Simulation summary

When chlorine trapped by the carbon vacancy in Mo$_{2}$C (molybdenum carbide) in Pbcn (C vacancy creation plus Cl insertion beside 6 Mo, chemical potentials set by Cl$_{2}$ gas and pure carbon) is calculated with PBEsol on rescaled r2SCAN geometries (remark: not checked against measurements), the solution energy without ZPE correction is 4.21 eV and the ZPE-corrected solution energy (ZPE from r2SCAN) is 4.26 eV.
When a Zn atom (bonded to 4 O at 1.90 to 2.04 Å) in amorphous phase of In-Ga-Zn-O with 1:2:1 cation stoichiometry (defect-free, melt-quenched sample 6) is calculated with r²SCAN (remark: such values missed their lab check; a learned potential made the glass), the zinc-67 quadrupolar coupling C_Q is 24.7 MHz and the EFG asymmetry parameter η is 0.56.